crystal & symmetry & case & theory & remark & distance from the P defect atom to the nearest Si site of the perfect lattice [Å] \\
\hline
Ni2Si & Pnma & P on Si's site near Si on Ni's site, replacing one 4c Ni atom whose nearest neighbor is Si at 2.29 Å & r2SCAN & another form has nearly the same energy & 0.17 \\